formula  case  method  remark  quadrupole coupling C_Q of ¹⁷O [MHz]
a-InGaZnO4 (cooling rate 3 K/ps)  O atom (bonded to 2 In, 1 Ga and 1 Zn at 1.85 to 2.38 Å), pristine structure from quench run 2  LAK on r2SCAN geometries  such values missed their lab check; a learned potential made the glass; the sign means little, as η is near 1  -2.61